First-principles data

When Na5ReO6 [C2/m] is calculated with DFT (r2SCAN), the rms displacement along one axis at 0 K (Na) is 0.064 Å, the rms displacement along one axis at 0 K (Re) is 0.028 Å and the rms displacement along one axis at 0 K (O) is 0.055 Å.